r²SCAN ΔSCF run on am-InGaZnO4, Zn atom (neighbours O at 1.90, 1.99, 1.99 and 2.00 Å; nearest metal Ga at 3.15 Å; 2.29 Å from the defect) at interstitial H (charge +1; as a hydroxyl; nearest metals Zn at 2.3 Å, Zn at 2.3 Å, Zn at 2.6 Å, Zn at 2.6 Å and In at 2.8 Å) (remark: not checked against measurements; a learned potential made the glass; without the cell's charged background, about 0.2 eV higher per unit of positive charge) finished: Zn 2p core-level binding energy shift relative to the Zn average in the defect-free film = -0.03 eV